Computed values

[r2SCAN+rVV10] bare a-InGaZnO4 surface, surface Zn atom (bonded to 3 O, and to O of the adsorbate; 1.6 Å below the adsorbate-free surface's top heavy atom) beside reacted hexafluoroacetylacetone (enol) (split into C5HF6O2 (on In and Zn) and H (on O)), at a coverage of 0.86/nm² (remark: one small patch, and a learned potential made the glass; other products may be lower): Zn-O bond length (min) = 1.92 Å, length of the longest zinc–oxygen bond = 2.03 Å, interatomic distance of the Zn-O bond (substrate to adsorbate) = 1.99 Å
[r2SCAN+rVV10] hydroxyl-terminated wurtzite ZnO(0001) with bridging OH at a surface density of 5.6 nm⁻², surface Zn atom (bonded to 3 O, and to Cl of the adsorbate; 1.4 Å below the adsorbate-free surface's top heavy atom; one of 3 alike) beside reacted BCl3 (split into BCl (on O) and 2 × Cl (on Zn)), at a coverage of 0.92/nm² (remark: the slab has an unscreened polarization field; other products may be lower): Zn-O bond length (min) = 1.95 Å, length of the longest zinc–oxygen bond = 1.97 Å, interatomic distance of the Zn-Cl bond (substrate to adsorbate) = 2.37 Å